Within rev-vdW-DF2, a neutral Ca self-interstitial in Ca-Cu-Sn compound CaCuSn (No. 157) (27-atom cell) is found to have a DOS within ~0.4 eV of EF of 0.457 states/eV per atom. In the lab, NpN (Fm-3m) shows an ordered moment of 1.4 μB (for Np). Within r²SCAN-L, neptunium nitride (No. 225) is found to have a DOS within ~0.2 eV of EF of 2.180 states/eV per atom, an average electron speed at the Fermi level of 1.399 10⁵ m/s, a DOS spin polarization near EF of 73.47 % and a maximum local spin moment of 2.875 Bohr magnetons. Within PET-OMat-S (machine-learned potential), InGa6P2N2Sb3 (No. 8) is found to have a Debye temperature derived from elastic moduli of 277.1 K. yttrium scandium nitride (YSc2N3) (No. 11) was studied in MACE-MPA-0 (machine-learned potential), where its E_form equals -1.84 eV per atom. Within hybrid DFT (HSE06), a (100) slab of Nb-Co-Al compound NbCoAl (No. 62) (6.0 Å film) is found to have a calculated E_gap of 0.00 eV. Within hybrid DFT (HSE06), an ordered Ge0.25Si0.75(100) slab (No. 59) (5.8 Å film, hydrogen-capped) is found to have a film thickness t between the outermost non-hydrogen atom centers of 3.876 Å and a minimum pair distance r_min (H atoms omitted) of 2.341 Å. Within hybrid DFT (HSE06), a Ga substitutional on Sb in HgSbAs (No. 156) (1 in 9) is found to have a substitution energy of -0.35 eV. uranium lanthanum oxide (ULa2O6) (No. 164) was studied in DFT (PBEsol), where its E_form equals -3.39 eV per atom. A (11-20) slab of Ca-Hg compound CaHg2 (No. 191) (9.8 Å film) was studied in DFT (r2SCAN) (remark: doubtful), where its DOS within ~0.2 eV of EF equals 0.648 states/eV per atom. CsRbCd2P2 (P-3m1) was studied in DFT (r2SCAN), where its cell length a equals 4.424 Å and its cell parameter along the c axis equals 11.12 Å. Sn substituting for In in Pd8In2Bi (Cmmm) (1 in 6) was studied in rev-vdW-DF2, where its DOS within ~0.4 eV of EF equals 0.448 states/eV per atom. A neutral vacancy on the Al sublattice (site 1 of 2) in Sc-Ag-Al compound Sc4AgAl3 (No. 47) (32-atom cell, from the pure elements) was studied in r²SCAN+SOC (remark: doubtful: it includes the strain energy of another functional's geometry), where its E_f equals 1.66 eV.